DFT results

[rev-vdW-DF2] subsurface N_i beneath Al/Ni-terminated NiAl(110), N adlayer at 5.7 at./nm² (4 at./cell), most weakly held atom buried at its energetically preferred site no more than 2.15 Å down, rest of the layer still on the surface: vibrational frequency of N in the fixed host (lowest of three modes) = 374 cm⁻¹, vibrational frequency of N in the fixed host (middle of three modes) = 525 cm⁻¹, vibrational frequency of N in the fixed host (highest of three modes) = 636 cm⁻¹
[rev-vdW-DF2] Al-terminated θ-CuAl2(001) with subsurface interstitial N, N adlayer at 9.6 at./nm² (7 at./cell), most weakly held atom buried at its energetically preferred site 2.15–5 Å down, rest of the layer still on the surface (remark: the layer reconstructs the surface, and other reconstructions may be lower; a whole plane shifted sideways, so it may depend on the slab's size; metastable, as a structure with another adatom moved lies lower): vibrational frequency of N in the fixed host (lowest of three modes) = 489 cm⁻¹, vibrational frequency of N in the fixed host (middle of three modes) = 572 cm⁻¹, vibrational frequency of N in the fixed host (highest of three modes) = 586 cm⁻¹
[r2SCAN] an extra N atom in amorphous W36Si14N50, in one cell, at the most stable site, with nearby atoms Si 1.69, W 1.87, W 2.17 Å away (remark: a learned potential made the glass): vibrational frequency of N in the fixed host (lowest of three modes) = 365 cm⁻¹, vibrational frequency of N in the fixed host (middle of three modes) = 567 cm⁻¹, vibrational frequency of N in the fixed host (highest of three modes) = 964 cm⁻¹
[rev-vdW-DF2] subsurface interstitial N under the Si-terminated PtSi(011) surface, axes b < a < c, 1.3 N atoms/nm², most stable site 2.37 to 4.73 Å deep: vibrational frequency of N in the fixed host (lowest of three modes) = 466 cm⁻¹, vibrational frequency of N in the fixed host (middle of three modes) = 606 cm⁻¹, vibrational frequency of N in the fixed host (highest of three modes) = 741 cm⁻¹
[r2SCAN] one nitrogen atom introduced into the amorphous Ta75Si25 structure, single cell, most stable site, Ta neighbors at 2.12, 2.13, 2.16, 2.17, 2.25, 2.38 Å (remark: a most stable site has a host atom moved to another place, and a lower one may have been missed; a learned potential made the glass): vibrational frequency of N in the fixed host (lowest of three modes) = 406 cm⁻¹, vibrational frequency of N in the fixed host (middle of three modes) = 546 cm⁻¹, vibrational frequency of N in the fixed host (highest of three modes) = 611 cm⁻¹
[rev-vdW-DF2] Cu(100) with N at the transition state for inward diffusion, N loading 5.1 atoms/nm² (3 per cell), one atom—the most weakly bound—between its preferred sites ≤ 2.15 Å and 2.15–4.3 Å deep, rest of the layer on the surface: vibrational frequency of N in the fixed host (lower of two modes across the path) = 500 cm⁻¹, vibrational frequency of N in the fixed host (higher of two modes across the path) = 541 cm⁻¹
[rev-vdW-DF2] subsurface interstitial N under the Si/Ti-terminated Ti5Si3(0001) surface, 2.1 N atoms/nm², most stable site up to 2.15 Å deep: vibrational frequency of N in the fixed host (lowest of three modes) = 458 cm⁻¹, vibrational frequency of N in the fixed host (middle of three modes) = 504 cm⁻¹, vibrational frequency of N in the fixed host (highest of three modes) = 506 cm⁻¹
[rev-vdW-DF2] N adsorbed on Sc-terminated ScSi(010), axes c < a < b, 1.7 N atoms/nm², most stable site (remark: run without spin, though it may be magnetic): vibrational frequency of N in the fixed host (lowest of three modes) = 337 cm⁻¹, vibrational frequency of N in the fixed host (middle of three modes) = 376 cm⁻¹, vibrational frequency of N in the fixed host (highest of three modes) = 519 cm⁻¹